DFT results

With HSE06@PBE, we obtain for a (100)-oriented surface of tetragonal GeO2 (film thickness 4.5 Å) an electron affinity of 5.83 eV.